First-principles data

When CsKVF2Br4 (I-4m2) (on the lattice of CsRbVF2Br4) is calculated with HSE06, the mean distance to the nearest neighbour is 2.530 Å and the mean distance from the K site to its 12 nearest neighbours is 3.778 Å.
We ran r2SCAN on triclinic Ca1 O5 Ti2 (P$\bar{1}$) and found that its median energy of the optical transitions is 6.893 eV.
When orthorhombic Bi1 O6 Sr2 Ta1 (Amm2) is calculated with HSE06@PBE, the calculated smallest direct gap is 4.774 eV.
When tetragonal CmSe$_2$ (P4/nmm) is calculated with r2SCAN, the density of states within about 0.2 eV of the Fermi level is 0.152 states/eV per atom, the spin polarisation near the Fermi level is 3.59 % and the largest spin moment on one atom is 6.543 μB.
We ran SevenNet-0 (machine-learned potential) on TlCdCrCl6 (P312) and found that its shear modulus (Hill average) is 6.58 GPa, its Young's modulus (Hill average) is 17.76 GPa, its elastic constant C11 is 35.51 GPa, its elastic constant C12 is 19.43 GPa, its elastic constant C13 is 13.88 GPa and its elastic constant C33 is 20.69 GPa.
When HgAt2 (I-42d) is calculated with HISS, the lowest optical phonon at the zone centre (negative if imaginary) is 19.64 cm⁻¹.
We ran r2SCAN on monoclinic In3 Sb1 Se6 (P2$_1$/m) and found that its mean distance from the Se site to its first shell of neighbours is 2.781 Å.
We ran MACE-MPA-0 (machine-learned potential) on BaBi2Sc2O7 (R32) and found that its formation energy is -2.48 eV/atom.
We ran HSE12 on CaCuZnGe2 (I-4m2) and found that its density of states within about 0.2 eV of the Fermi level is 0.149 states/eV per atom, its shear modulus (Hill average) is 49.13 GPa, its Young's modulus (Hill average) is 120.7 GPa, its elastic constant C11 is 140.0 GPa, its elastic constant C12 is 29.14 GPa and its elastic constant C13 is 44.77 GPa.
When monoclinic Cd1 Hg1 S4 Zn2 (Pm) (fixed CdHgZn$_2$Se$_4$ cell) is calculated with CAM-B3LYP, the calculated band gap is 4.19 eV.
We ran r2SCAN on hexagonal As1 Bi2 Cu4 P1 Sr4 (P$\bar{6}$m2) and found that its formation energy is -0.74 eV/atom.
We ran PBEsol on monoclinic As1 Cd4 In2 N8 P1 (Pm) (fixed Zn$_4$In$_2$AsPN$_8$ cell) and found that its electron effective mass is 0.19 m_e.